TiNbN2 (P4/mmm), +2.4% biaxial strain in the (110) plane, other dimensions held; r2SCAN; DOS near EF (about ±0.2 eV): 0.503 states/eV per atom; E(ε) − E(0): 26.39 meV/atom; mean in-plane stress σ∥ (positive = tensile): 16.50 GPa
Pt1 Sn4 (No. 125), keeping the PtPb4 lattice; LAK (remark: doubtful); DOS near EF (about ±0.2 eV): 0.400 states/eV per atom
Ni2AsBi (P-6m2); PBE; DOS near EF (about ±0.2 eV): 0.617 states/eV per atom; mean Fermi velocity ⟨vF⟩: 5.492 10⁵ m/s
HfTiN2 (P4/mmm); PBEsol; DOS near EF (about ±0.2 eV): 0.392 states/eV per atom; mean Fermi velocity ⟨vF⟩: 7.689 10⁵ m/s
Pd1 Si1 (No. 225), 1.5 GPa; r2SCAN; DOS near EF (about ±0.2 eV): 0.514 states/eV per atom; mean Fermi velocity ⟨vF⟩: 9.807 10⁵ m/s
Ca1 Pt2 (No. 227), keeping the CaAl2 lattice; r2SCAN; DOS near EF (about ±0.2 eV): 0.675 states/eV per atom; shear modulus (VRH average): 36.99 GPa; VRH Young's modulus: 95.21 GPa; C11: 113.9 GPa; C12: 54.72 GPa; C44: 42.94 GPa
FeCoPt2B4 (Pm), +1.6% biaxial strain in the (100) plane, other dimensions held; LDA (remark: doubtful: the average over energy may be far from the value at the Fermi level itself, and can even change the other way); DOS near EF (about ±0.2 eV): 0.251 states/eV per atom
C2 Cr1 Ta1 (No. 123); WC; DOS near EF (about ±0.2 eV): 0.568 states/eV per atom; mean Fermi velocity ⟨vF⟩: 3.217 10⁵ m/s; spin polarization near the Fermi level: 44.97 %; maximum atom-resolved spin moment: 2.046 μB
Cd1 Pb1 S1 Te1 (No. 25); PBE (remark: doubtful); DOS near EF (about ±0.2 eV): 0.203 states/eV per atom
ordered Sn0.3Ge0.6Si0.1 (No. 160); rSCAN (remark: doubtful); DOS near EF (about ±0.2 eV): 0.028 states/eV per atom
La2FeGaO6 (P4/mmm); PBE; DOS near EF (about ±0.2 eV): 0.298 states/eV per atom; spin polarization near the Fermi level: -66.02 %
WVSe4 (P-6m2), on the lattice of WVS4; PBE+D3(BJ); DOS near EF (about ±0.2 eV): 0.409 states/eV per atom; spin polarization near the Fermi level: -13.85 %; maximum atom-resolved spin moment: 0.454 μB